First-principles data

At the DFT (PBEsol) level, Ag4Cu5SbSn2 [Cm] ((001)-plane biaxial strain: -3%) shows a unit-cell edge length a of 14.05 angstrom, a lattice constant b of 3.979 angstrom, a c-axis lattice parameter of 7.836 angstrom, a theoretical density of 9.760 g cm⁻³, a nearest-neighbor distance averaged over all atoms of 2.705 angstrom and a d_min(Sb–first shell) of 2.672 angstrom.
According to Stillinger-Weber (force field), CdHg5S6 [Pm] has a volume of 25.1 Å³/atom.